Calculations on the (11-20) surface of Al2PAs (space group R3m) (7.9 Å film) with HSE06@PBE yield a calculated band gap of 1.91 eV.
With HSE06@PBE, we obtain for claudetite (As2O3) (space group P2_1/c, no. 14) a calculated band gap of 4.99 eV. Experiment gives it a band gap of 4.0 eV (monoclinic).
Calculations on Co3NiSi4 (space group R3, no. 146) with r2SCAN meta-GGA yield a calculated band gap of 0.00 eV.
With DFT (PBEsol), we obtain for the (110) surface of zinc-blende InSb (space group F-43m) (9.2 Å film) a calculated band gap of 0.70 eV. When bulk InSb (cubic, F-43m) is measured, the band gap is 0.18 eV (300 K).
With PBEsol+D3, we obtain for the (110) surface of AlSb (space group F-43m) (13.2 Å film) a calculated band gap of 0.70 eV. When bulk AlSb (cubic, F-43m) is measured, the band gap is 1.62 eV (298 K).
Calculations on HfMoO5 (space group Pm, no. 6) with HSE06 hybrid DFT yield a calculated band gap of 1.86 eV.
With DFT (PBE), we obtain for the (111) surface of Mg2Pb (space group Fm-3m) (4.0 Å film) a calculated band gap of 0.00 eV.
Calculations on the (110) surface of Na2S (space group Fm-3m) (15.8 Å film) with HSE06@PBE yield a calculated band gap of 3.34 eV.
Calculations on LaRu3Si2 (space group P6/mmm, no. 191) with DFT (PBEsol) yield a calculated band gap of 0.00 eV. As measured, LaRu3Si2 (phase not stated) has a band gap of 0 eV (a metal, no gap).
Calculations on Bi2Se3 (space group Pnma, no. 62) with DFT-LDA yield a calculated band gap of 0.83 eV. As measured, Bi2Se3 (tetradymite type, R-3m) has a band gap of 0.28 eV.
Calculations on alpha-Ga2O3 (space group R-3c, no. 167) with PBE0@PBE yield a calculated band gap of 5.13 eV. When it is measured, the band gap is 5.1 eV (α, corundum).
Calculations on a (11-20)-oriented surface of PbSiC2 (space group R3m, no. 160) (6.8 Å thick) with HSE06@PBE (remark: doubtful: the step to a band edge, which was taken from another method's bands, may not hold here) yield a calculated band gap of 0.44 eV.
Calculations on a (001) film of HfTiO4 (about 7 Å thick (on the ordered crystal's own axes), with Se for the outermost O) with HSE06 hybrid DFT yield a calculated band gap of 2.18 eV.
With revPBE, we obtain for a (110) thin film of Rh (approximately 13 Å thick, with Ru on the outermost Rh sites) a calculated band gap of 0.00 eV.
With DFT (PBEsol), we obtain for a (100)-oriented surface of BAl2P2As (space group Imm2, no. 44) (5.5 Å thick) a calculated band gap of 0.18 eV.
Calculations on a (110)-oriented surface of LuNbO4 (space group I4_1/amd, no. 141) (10.1 Å thick) with DFT (PBEsol) yield a calculated band gap of 3.72 eV.